Computed values

According to r2SCAN+rVV10, orthorhombic Hg2AuRh3Y2 (space group Pmmm, no. 47) has a mean atomic volume of 18.1 Å³/atom.

At the r2SCAN level, LuGa3O6 (space group Pna21) shows a mean atomic volume of 11.3 Å³/atom.

At the r2SCAN+U level, monoclinic CrCuO4 (space group C2/c, no. 15) shows a mean atomic volume of 12.2 Å³/atom.

According to r2SCAN+rVV10, tetragonal Sn3Zn3P4 (space group P-4m2, no. 115) has a mean atomic volume of 21.9 Å³/atom.